Calculated properties

Within hybrid DFT (HSE06), the Ti-Pd-Ag compound Ti4PdAg (space group Cmmm, orthorhombic) is found to have a softest optical mode frequency at q = 0 (negative if unstable) of -55.60 cm-1.
Within WC, the Ca-Ag-Bi compound CaAgBi (space group F-43m, cubic) is found to have a calculated band gap of 0.00 eV.
LiAg3TiSe3S (space group R3m, rhombohedral) was studied in DFT (r2SCAN), where its conduction-band effective mass equals 1.76 mₑ.
Within DFT-PBEsol, the W-Pt compound WPt3 (space group Pmmm, orthorhombic) is found to have a softest optical mode frequency at q = 0 (negative if unstable) of 86.27 cm-1, an electron-phonon coupling constant λ of 0.325 and a mean free path of electrons at 300 K of 9.609 nm.
Within HISS, zirconium titanium silicide (ZrTiSi2) (space group Pmn2_1, orthorhombic) is found to have a density of states N(E) averaged over approximately EF ± 0.2 eV of 0.187 states/eV per atom.
tantalum niobium cobalt silicide (TaNb3Co4Si4) (space group P-43m, cubic) was studied in GAM, where its mean atomic volume equals 14.4 Å³ per atom.
Within DFT (r2SCAN), the Mn-Fe compound MnFe3 (space group Pm-3n, cubic) (remark: doubtful: the cells may be in different spin or electronic states, so their differences needn't come from the stated change) is found to have a formation energy of 0.18 eV atom⁻¹.
Within DFT (r2SCAN), tetragonal diplatinum silicide (uniaxially strained by +2% along [001]) is found to have a density of states N(E) averaged over approximately EF ± 0.2 eV of 0.230 states/eV per atom, a Fermi velocity averaged over the Fermi surface of 11.56 10⁵ m/s, an orientationally averaged unscreened plasma frequency of 7.459 eV, an in-plane Drude plasma frequency of 6.270 eV, a c-axis Drude plasma frequency of 9.395 eV and a ρ0λ averaged over transport directions of 11.05 10⁻¹⁶ Ω m².